Computed values

With MS2, we obtain for cesium sodium hafnium selenide (Cs2Na2HfSe4) [C222] a calculated energy band gap of 3.07 eV.
With PET-OMAD-S+D3(BJ) (machine-learned potential), we obtain for In5AlAs2P4 [P1] (+1% biaxial strain in the (010) plane) a cell volume per atom of 24.9 A^3/atom.
With PET-OMat-S (machine-learned potential), we obtain for Gd3In5O12 [Ia-3d] a lowest zone-center optical phonon frequency (negative if imaginary) of 57.51 1/cm.
With mBEEF, we obtain for Hf2OCl5 [I4/mmm] (-2% biaxial strain in the (001) plane) a N(E) within ~0.2 eV of EF of 0.303 states/eV per atom.
Calculations on Ni4Rh [I4/m] with PBEsol yield a N(E) within ~0.2 eV of EF of 1.430 states/eV per atom, a spin polarisation of the electronic states near the Fermi level of -49.04 % and a maximum local spin moment of 0.734 μB.
With HSE06, we obtain for intermetallic WCoNi6 [Fmmm] (remark: doubtful) a cell volume per atom of 11.4 A^3/atom.
Calculations on NiPt3S4 [Fmmm] with AM05 (remark: doubtful: it includes the strain energy of another functional's geometry) yield a formation energy of -0.32 eV atom⁻¹.
With SOGGA, we obtain for intermetallic AgCu2Sn5 [Cm] (remark: doubtful: it includes the strain energy of another functional's geometry) a formation energy of 0.02 eV atom⁻¹.
With r2SCAN, we obtain for MgZnAsH [R-3m] a calculated smallest direct gap of 2.104 eV.
With PBEsol, we obtain for BaCaFeN2 [C2/m] a N(E) within ~0.2 eV of EF of 0.341 states/eV per atom, a spin polarisation of the electronic states near the Fermi level of 30.43 % and a maximum local spin moment of 1.289 μB.
Calculations on cadmium ruthenium nickel carbide (CdRuNi2C) [P4/mmm] (+4.5% uniaxial strain along [100]) with r2SCAN yield a lattice parameter c of 3.947 Å, a mass per unit volume of 9.297 g cm⁻³, a mean nearest-neighbor separation of 2.114 Å, a shortest Cd nearest-neighbour distance of 2.746 Å, a distance from cadmium to the furthest atom in its first coordination sphere of 2.832 Å and an average lateral strain of -1.182 %.
With MACE-MPA-0 (machine-learned potential), we obtain for RuPt3Al4 [P4/mmm] a lowest zone-center optical phonon frequency (negative if imaginary) of 29.77 1/cm.
With r2SCAN, we obtain for CuAg3Hg2Si2S8 [P1] (at 0.5 GPa) a hole effective mass (harmonic mean over directions) of 0.688 m0.
With optB86b-vdW, we obtain for MgSiO3 (magnesium metasilicate) [P21/c] (+1% biaxial strain in the (100) plane) an average electron effective mass of 0.44 m0.
With SCAN, we obtain for niobium tungsten boride (NbWB2) [Amm2] a calculated energy band gap of 0.00 eV.
With PBEsol, we obtain for calcium lithium platinum germanide (Ca2LiPt4Ge3) [P-4m2] (remark: without LO-TO splitting) an ω_max(Γ) of 397 1/cm.